compound	space group	functional	remark	formation enthalpy [eV atom⁻¹]
Hf4Mo	C2/m	AM05	doubtful: it includes the strain energy of another functional's geometry	0.04
tetragonal CaCoAuGe2	I-4m2, No. 119	PET-OMat-S (machine-learned potential)	-	-0.35